DFT results

Ga4N2PAs (Pmm2); DFT (PBEsol); formation energy -0.19 eV per atom
rhombohedral tungsten disulfide, (0001) biaxial strain, ε = +2.4%; rev-vdW-DF2; energy relative to the unstrained cell 17.13 meV/atom; mean in-plane stress, positive in tension 6.414 GPa
Ge2S3Te (Pmn21); r²SCAN+rVV10; formation energy -0.19 eV per atom
MgHfFe4 (F-43m); HSE06 hybrid DFT; calculated band gap 0.00 eV
barium aluminum niobate (Fm-3m), uniaxial strain ε = +1.2% along [111]; HSE06 hybrid DFT; calculated band gap 4.45 eV
RhZnAl4 (I41/amd); HISS; calculated band gap 0.00 eV
V2WMo2 (R-3m); SevenNet-l3i5 (machine-learned potential); elastic constant C44 45.16 GPa; Poisson's ratio (Hill average) 0.417; longitudinal speed of sound in a polycrystal 5.434 km/s; transverse speed of sound in a polycrystal 2.049 km/s; elastic Debye temperature 281.7 K
Al2ScSn (P4/mmm), lattice parameters set to Mg2ScSn values; r2SCAN meta-GGA (remark: doubtful); mean Fermi velocity 6.023 10⁵ m/s
Nb8AsP7 (Cmm2), (010)-plane biaxial strain: +1.6%, cell clamped out of plane; HSE06 hybrid DFT; calculated band gap 0.00 eV
SrWO4 (Cmc21); DFT (PBEsol); formation energy -2.65 eV per atom; vs observed: SrWO4 (tetragonal, I41/a): formation enthalpy = -1639.7 kJ/mol (298 K)
TaNb2Cu6In3 (Cmmm); DFT (PBEsol); lowest optical phonon at the zone centre (negative if imaginary) 50.29 cm⁻¹
CdY3C (Pm-3m); DFT (PBEsol); resistivity times mean free path, ρλ (mean over directions) 13.54 10⁻¹⁶ Ω m²; Poisson's ratio (Hill average) 0.281; longitudinal speed of sound in a polycrystal 4.788 km/s; transverse speed of sound in a polycrystal 2.642 km/s; elastic Debye temperature 307.8 K
delafossite silver aluminate (R-3m), (0001) biaxial strain, ε = +1.6%; DFT (PBEsol); energy relative to the unstrained cell 5.742 meV/atom; mean in-plane stress, positive in tension 5.429 GPa
ZnSnSbBi (R3m); DFT (PBEsol); elastic constant C13 26.07 GPa; elastic constant C33 65.27 GPa; elastic constant C44 15.44 GPa; Poisson's ratio (Hill average) 0.335; longitudinal speed of sound in a polycrystal 3.088 km/s; transverse speed of sound in a polycrystal 1.537 km/s
W3Mo6MnCr2 (Imm2); r²SCAN+rVV10; density of states within about 0.4 eV of the Fermi level 0.635 states/eV per atom; energy of mixing from WMo2Cr and WMo2Mn in the F-43m structure -6.211 meV/atom
Y3AuCu2 (P4/mmm); r2SCAN meta-GGA; density 7.578 g/cm³; mean distance to the nearest neighbour 3.026 Å; lattice constant a 3.515 Å; lattice constant c 10.48 Å; mean distance from the Au site to its 8 nearest neighbours 3.083 Å
BaZn2Sn (R-3m); DFT (PBEsol) (remark: without LO-TO splitting); highest zone-center phonon 156 cm⁻¹
CdMg3S3Se (R3m); DFT (PBEsol); bulk modulus 56 GPa
Sr4SbAs (Cmcm); HSEsol; energy of mixing from Sr2Sb and Sr2As in the I4/mmm structure 14.23 meV/atom
HfMoC (P31m); DFT (PBEsol); lowest optical phonon at the zone centre (negative if imaginary) 97.34 cm⁻¹
MgZn5SSe5 (Cm); r2SCAN meta-GGA; formation energy -0.82 eV per atom
CsRbCa2AsSb (P4mm); HSE06 hybrid DFT; calculated smallest direct gap 2.208 eV
MnFe3 (Pm-3m); OFR2; density of states within about 0.2 eV of the Fermi level 0.843 states/eV per atom; mean Fermi velocity 3.036 10⁵ m/s; spin polarisation near the Fermi level -39.67 %; largest spin moment on one atom 3.362 μB
LaPdP (I41md); r2SCAN meta-GGA; density 7.189 g/cm³; mean distance to the nearest neighbour 2.671 Å; lattice constant a 4.156 Å; lattice constant c 14.78 Å; mean distance from the Pd site to its 3 nearest neighbours 2.432 Å
Ga2Sb2TeS3Se2 (P1), lattice parameters set to Ga2Al2TeS3Se2 values; MACE-MPA-0 (machine-learned potential); lowest optical phonon at the zone centre (negative if imaginary) 25.24 cm⁻¹
BaHgF4 (P4/mmm); r2SCAN meta-GGA; formation energy -2.86 eV per atom
CsZnI3 (Cmc21); MS-B86bl (remark: doubtful: it includes the strain energy of another functional's geometry); formation energy -1.02 eV per atom
Ca5VO6 (C2/m), +2% uniaxial strain along [010], other dimensions held; DFT (PBEsol) (remark: not the ground state); magnetic moment 0.25 μB per atom
Pt2CuAl (P4/mmm); DFT (PBEsol); resistivity from phonons at 300 K (in the basal plane) 12.48 μΩ cm; resistivity from phonons at 300 K (along c) 9.829 μΩ cm; electron-phonon coupling constant λ 0.162; electrons' mean free path at 300 K 19.54 nm
IrRuCu2Al4 (Cmm2); DFT (PBEsol); bulk modulus 182 GPa
rutile molybdenum dioxide; HSE06 hybrid DFT; density of states within about 0.2 eV of the Fermi level 0.075 states/eV per atom; spin polarisation near the Fermi level 100 %; largest spin moment on one atom 1.355 μB
TaNbSi3C5 (P3m1), at 4.5 GPa; HISS+SOC; volume 11.5 Å³ per atom